Task: estimate the r2SCAN+rVV10 result for MnTi$_4$S$_8$ in P$\bar{3}$m1.
Answer: average QTAIM charge of Mn 1.16 e, average QTAIM charge of Ti 1.79 e and average QTAIM charge of S -1.04 e

Q: What does r2SCAN meta-GGA give for Y$_2$RuAg in P4/mmm?
A: The unscreened Drude plasma energy is 4.80 eV, the smallest principal Drude plasma energy ħω_p is 4.21 eV, the ħω of the lowest plasmon is 11.57 eV, the plasmonic quality factor −ε$_1$/ε$_2$ at 633 nm is 0.16, the fraction of incident sunlight absorbed by an opaque specimen is 42 % and the visible light transmittance of a 10 nm film is 32 %.

Q: What does r2SCAN meta-GGA give for Mo2Pd5Pt5 in C2/m?
A: The Fermi-level DOS projected onto Mo 4d orbitals (per eV per Mo atom) is 1.62, the Fermi-level DOS projected onto Pd 4d orbitals (per eV per Pd atom) is 0.52 and the Fermi-level DOS projected onto Pt 5d orbitals (per eV per Pt atom) is 0.58.

Task: estimate the HSE06 hybrid DFT result for K2MgZrSe4 in P2/m.
Answer: calculated smallest direct band-gap energy E$_g$,dir 1.58 eV, calculated band gap with SOC 1.43 eV and calculated E$_g$^dir (with SOC) 1.43 eV

Q: What does r2SCAN meta-GGA give for CrRh$_2$Ir in P4/mmm?
A: The ΔH$_f$ is -0.2 eV/atom.

Task: estimate the r2SCAN meta-GGA result for Cd1 Cu4 Er1 in F-43m.
Answer: unscreened Drude plasma energy 4.80 eV, ħω of the lowest plasmon 10.01 eV, plasmonic quality factor −ε$_1$/ε$_2$ at 633 nm 0.42, fraction of incident sunlight absorbed by an opaque specimen 38 %, visible light transmittance of a 10 nm film 23 % and average imaginary part of the interband relative permittivity (800–2500 nm) 31

Q: What does r2SCAN + SOC give for C12H10Br4Hg2N4 in P-1?
A: The r2SCAN band gap with spin-orbit coupling is 1.90 eV.

Q: What does r2SCAN meta-GGA give for O8 Sc1 Si2 Ta1 in I-4m2?
A: The valence-band separation E$_{v1}$ − E$_{v2}$ is 0.24 eV.

Q: What does r2SCAN meta-GGA give for WN in Pm-3m?
A: The ε$_1$ at 633 nm is 13 and the dielectric loss factor ε″ at 633 nm wavelength is 16.

Task: estimate the r2SCAN + SOC result for K$_2$Hg$_2$Te$_2$Se in C2/m.
Answer: r2SCAN band gap with spin-orbit coupling 0.58 eV

Task: estimate the r2SCAN meta-GGA result for Sr6Au2N3Cl in P-3m1.
Answer: electron effective mass 0.36 m₀

Task: estimate the r2SCAN meta-GGA result for CaCo$_2$C$_2$ in I4/mmm.
Answer: average QTAIM charge of Ca 1.44 e, average QTAIM charge of Co 0.45 e and average QTAIM charge of C -1.16 e

Task: estimate the r2SCAN meta-GGA result for Mg$_6$RhZn in I4/mmm.
Answer: average Bader volume per Mg atom 12.8 Å3, average Bader volume per Rh atom 45.2 Å3 and average Bader volume per Zn atom 28.2 Å3

Task: estimate the r2SCAN+rVV10 result for Cs$_4$Re$_6$S$_{13}$ in C2/c.
Answer: density of states effective mass for electrons 4.9 m₀, CB effective density of states at 300 K 2.7e+20 per cm³, energy separation to the next conduction band 0.00 eV, hole effective mass 1.9 m₀, m$_{dh}$* 2.6 m₀ and 300 K effective density of valence-band states N$_V$ 1e+20 per cm³

Task: estimate the r2SCAN meta-GGA result for Y6ScS8 in Fm-3m.
Answer: average QTAIM charge of Y 1.81 e, average QTAIM charge of Sc 1.74 e and average QTAIM charge of S -1.58 e

Task: estimate the r2SCAN meta-GGA result for LiHoSe$_2$ in R$\bar{3}$m.
Answer: electron effective mass 0.44 m₀